DFT results

compound	theory	remark	Ru-F distance in the transition state (breaking bond) [Å]	F-Al distance in the transition state (forming bond) [Å]	magnitude of the transition state's imaginary frequency (rigid slab) [cm-1]	net Bader charge on the adsorbate in the transition state [e]	zero-point correction to the forward barrier [eV]
surface reaction RuF5(ads) + AlH2(ads) → RuF4(ads) + AlH2F(ads) on Ru(0001)	rev-vdW-DF2	further bonds break past the saddle	2.02	2.47	65	-0.76	-0.02